First-principles data

Crystal, System, Method, Remark, Log10 of the uptake rate on Ru(0001) over that on fluorinated Al2O3 (150 °C), Log10 of the uptake rate on Ru(0001) over that on fluorinated Al2O3 (250 °C), Log10 of the uptake rate on Ru(0001) over that on fluorinated Al2O3 (350 °C)
bare Ru(0001) versus amorphous Al2O3 with 7.2 F per nm², "initial uptake of tricarbonyl(trimethylenemethane)ruthenium with no inhibitor, precursor partial pressure 10 Pa", transition-state theory on r2SCAN+rVV10 (no better than guessing on published processes), "this method missed its lab check on sticking probabilities; first steps on ideal surfaces, not a film's selectivity; one patch of a glass that a learned potential made; the slab has a lower form; this approach missed its lab check on selectivity; uptake on Ru(0001) may be too high", 11.7, 10.4, 9.5